First-principles data

HSE06 gives diffusion of the O vacancy in bulk monoclinic HfO2 (q = 0 e) (remark: the same calculation in r2SCAN missed its lab check; not relaxed in its magnetic state) a migration barrier of the O vacancy of 2.09 eV.